DFT results

Formula, Space group, Functional, Result
BaMnO2Se, #63, DFT-r2SCAN, minimum Mn–O interatomic distance 1.87 Å; minimum Mn–Se interatomic distance 2.38 Å; minimum Ba–O interatomic distance 2.80 Å
Ca5YAu6, Immm, DFT-r2SCAN, minimum Y–Au interatomic distance 3.02 Å; minimum Ca–Au interatomic distance 3.08 Å